Computed values

YAuSnS$_3$ (Cmcm), +1.5% (001) biaxial strain; r²SCAN; volume: 25 Å³/atom
Sn$_2$Pb$_2$HgTe$_5$ (Cm); GGA-PBEsol; volume: 31 Å³/atom
GePS (C2/m); r²SCAN (remark: doubtful: it includes the strain energy of another functional's geometry); energy of formation: 0.1 eV/atom
TaCd (Cmme); GGA-PBEsol; volume: 19 Å³/atom
Zr$_3$S$_3$Se$_2$Te (P3m1), (0001) biaxial strain, ε$_∥$ = +1.6%, ε$_⊥$ = 0; vdW-DF-C09; density of states within about 0.2 eV of the Fermi level: 0.226 states/eV per atom
BiGaO$_2$S (P4mm); HSE; theoretical band gap: 2.4 eV
Li$_2$YbGdF$_8$ (I-4); HSE (remark: 4f levels left out); theoretical band gap: 10.1 eV
ZrNbC2 (P-6m2), at 5 GPa; TPSS; density of states within about 0.2 eV of the Fermi level: 0.507 states/eV per atom; mean Fermi velocity: 4.435 10⁵ m/s